Calculated properties

Within PBEsol, Mn2 Ti2 V1 Zn3 (No. 38) (+1% (001) biaxial strain) (remark: doubtful) is found to have a volume per atom of 13.6 A^3/atom.